{"compound": "dissociation of adsorbed HCOOH into adsorbed HCOO and H on O-precovered Mo(110) (6.2 O atoms per nm²)", "system": "slab area 1.12 × 10⁻¹⁴ cm² per cell", "method": "r2SCAN+rVV10//rev-vdW-DF2", "remark": "the same calculation in rev-vdW-DF2 missed its lab check on clean surfaces' barriers; the barrier may be too high, as the path starts above the reactants' lowest state", "reverse activation barrier from the separately adsorbed products [eV]": 1.79, "ΔΔE_TS (covered − clean, each vs. gas phase) [eV]": 0.48}
{"compound": "CHCHCHC(ads) → CHCHC(ads) + CH(ads) on O-covered Ru(0001), initial O coverage 11.8 atoms nm⁻²", "system": "slab area 1.02 × 10⁻¹⁴ cm² per cell", "method": "r2SCAN+rVV10//rev-vdW-DF2", "remark": "the same calculation in rev-vdW-DF2 missed its lab check on clean surfaces' barriers; the layer rearranges into a higher form than its reference, and a lower one may exist", "reverse activation barrier from the separately adsorbed products [eV]": 0.92}
{"compound": "the reaction Si2H6* → 2 SiH3* on Rh(111) precovered with 4.0 Cl per nm²", "system": "1.01 nm² cell", "method": "RPBE//rev-vdW-DF2", "remark": "an adsorbed state may be short-lived; the path may rise further; only an estimate, as no saddle converged; further bonds break past the saddle", "reverse activation barrier from the separately adsorbed products [eV]": 2.76}